DFT results

crystal  symmetry  method  result
TbCu6Al6  Immm  r2SCAN meta-GGA  volume 14 Å³ per atom
MgZnSnO4  Imma  HSE06 hybrid DFT  formation energy -2.0 eV per atom